Calculated properties

According to DFT (r2SCAN), double perovskite Sr2YOsO6 (600 K) has a median mean free path of heat-carrying phonons of 12 nm, a median velocity of the phonons responsible for heat conduction of 2.9 km/s and a median lifetime of heat-carrying phonons of 4.1 ps.
At the DFT (r2SCAN) level, rhombohedral Sc5Hf3N8 (space group R-3m) shows a maximum phonon frequency of 618 cm-1, a mean phonon frequency of 366 cm-1, a ΘD from the first moment of the phonon DOS of 703 K, a width of the largest phonon bandgap of 67 cm-1, a ZPVE of 68.1 meV per atom and a specific heat cv at 298 K of 0.348 J/g·K.
According to HSE06 with spin–orbit coupling, electron transport in rhombohedral SiP (space group R-3m) has a (PF/τ)_max (300 K, abs(S) ≥ 100 μV/K) of 28 ×10¹⁰ W/(m K² s).
According to HSE06 with spin–orbit coupling, beta-InSe (space group P6_3/mmc) has a Seebeck coefficient S of the undoped material at 600 K of -447 μV K⁻¹ and a Seebeck coefficient S of the undoped material at 900 K of -318 μV K⁻¹.
According to DFT (r2SCAN), monoclinic RbBe2F5 (space group C2) has a highest e31,f under substrate clamping of 0.06 C/m2 and a maximum harvesting FOM (e31,f)²/(ε_0ε_r) of 0.08 GPa.
At the r2SCAN+rVV10 level, monoclinic Ga2Te2S (space group Cc) (300 K) shows a κL of 4.0 W m⁻¹ K⁻¹, an isotopically pure lattice thermal conductivity of 4.0 W m⁻¹ K⁻¹, a lattice thermal conductivity κL for 100 nm grains of 2.2 W m⁻¹ K⁻¹, a lattice component of thermal diffusivity of 2.9 mm²/s, a constant-volume heat capacity of 1.36 MJ/(m³ K) and a heat-capacity-weighted mean anharmonic linewidth relative to frequency (%) of 1.1.
At the r2SCAN+rVV10 level, monoclinic Cu2In2Te3S (space group C2) (remark: without LO-TO splitting) shows a top zone-centre optical mode of 285 cm-1.
According to DFT (r2SCAN), hexagonal Sm3CuSnS7 (space group P6_3) has a longitudinal e_max of 1.12 C/m2, a max. longitudinal piezo coefficient d of 41.2 pC/N, a largest piezoelectric shear constant d of 44.0 pC/N, a magnitude of the hydrostatic piezoelectric coefficient dh of 11.8 pC/N, a maximum longitudinal piezoelectric voltage coefficient g33* of 227 mV m/N and a max. coupling kt² of 13.3 %.